Compound	Symmetry	System	Theory	Bulk modulus [GPa]
Be2CdHgSe4	I-42m	-	PET-OMAD-S (machine-learned potential)	62
TaAu5	P-62m	-	EAM (force field)	150
PdAuSb2	P-3m1	under an applied pressure of 2 GPa	WC	113
TaCoRh6	P4/mmm	-	SevenNet-l3i5 (machine-learned potential)	240
TiIrGa	P63/mmc	-	r²SCAN	199
B6P3BiSb2	P3m1	-	MACE-MPA-0 (machine-learned potential)	142
Sr2Pd2Ag	C2/c	-	r²SCAN	55
Ti4Co3IrBi4	P-43m	-	PET-OMat-S (machine-learned potential)	126